Computed values

1. Cr2AlInO6 in #146, T = 600 K: r²SCAN+U median MFP of heat-carrying phonons 43 nm, median group velocity vg of the heat carriers 4.1 km s⁻¹, median lifetime of heat-carrying phonons 8.8 ps
2. double perovskite MnNiDy2O6, T = 600 K: r²SCAN+U median MFP of heat-carrying phonons 30 nm, median group velocity vg of the heat carriers 3.0 km s⁻¹, median lifetime of heat-carrying phonons 7.9 ps
3. MoWCu2Sr4O12 in #83, T = 300 K: DFT-r2SCAN median MFP of heat-carrying phonons 8.6 nm, median group velocity vg of the heat carriers 2.5 km s⁻¹, median lifetime of heat-carrying phonons 3.4 ps
4. Hf3GeO8 in P-43m, at 300 K: DFT-r2SCAN median MFP of heat-carrying phonons 38 nm, median group velocity vg of the heat carriers 3.1 km s⁻¹, median lifetime of heat-carrying phonons 10 ps
5. X1-thulium oxyorthosilicate, T = 300 K: DFT-r2SCAN median MFP of heat-carrying phonons 37 nm, median group velocity vg of the heat carriers 2.8 km s⁻¹, median lifetime of heat-carrying phonons 11 ps
6. V2CaO5 in #59, T = 600 K: r²SCAN+U median MFP of heat-carrying phonons 4.7 nm, median group velocity vg of the heat carriers 3.1 km s⁻¹, median lifetime of heat-carrying phonons 1.6 ps
7. CoZnSr2O2Se2 in #156, T = 600 K: DFT-r2SCAN median MFP of heat-carrying phonons 9.6 nm, median group velocity vg of the heat carriers 2.1 km s⁻¹, median lifetime of heat-carrying phonons 4.4 ps
8. V2MgO4 in #88, T = 300 K: r²SCAN+U median MFP of heat-carrying phonons 150 nm, median group velocity vg of the heat carriers 4.2 km s⁻¹, median lifetime of heat-carrying phonons 32 ps